First-principles data

r²SCAN+rVV10 predicts that the reaction H2O(g) + Cl* → OH* + HCl(g) (exchange with a surface group; the molecule's H atom bonds to the surface group's Cl atom, and the rest of the molecule stays on the surface) at a surface Al atom on otherwise clean AlN(11-20) (a neighbouring N bears H, 1.07 nm² cell) (remark: not checked against measurements) has an energy of adsorption of the unreacted species (exothermic taken as negative) of -2.14 eV and an overall reaction energy ΔE (isolated reactants → isolated products) of 0.41 eV.
r2SCAN meta-GGA predicts that Nb_Zn-doped MgZnO2 (Pmc21) at 6.25% site fraction, 1.3×10²¹ Nb/cm³ (ordered-alloy model without spin-orbit coupling, periodic arrangement of neutral dopant atoms, undoped bulk r2SCAN cell dimensions) (remark: not checked against measurements) has a magnetic moment per dopant atom of 2.02 μB, a magnetisation projected onto the Nb atom of 1.48 μB and a moment carried by the atoms neighbouring niobium of 0.12 μB.
finite-field PBEsol gives those unreacted N-H bonds that were held in place (11 per cell) around the step N-H* + MoF6 → N-MoF5* + HF on β-Si3N4(0001) with 6.0 NH2 and 6.0 NH per nm² (1.5 nm² cell) (remark: not checked against measurements; other bonds also changed, which the equation doesn't show; the product may have lower forms; each bond is taken as a local mode) a total IR int. of their str. modes (after step, out-of-plane E-field) of 126 km/mol.
DFT (PBEsol) gives the band of the Mo-Cl stretch of Cl bonded to Mo (one mode per cell) at the reacting site after the step MoO2Cl2 → MoO2Cl* + Cl* on clean bixbyite-type In2O3(111) surface (1.8 nm² per periodic cell) (remark: not checked against measurements; other bonds also changed, which the equation doesn't show; the product may have lower forms; rough, from few k-points) an IR intensity per cell summed over both in-plane directions of 0.2 km/mol.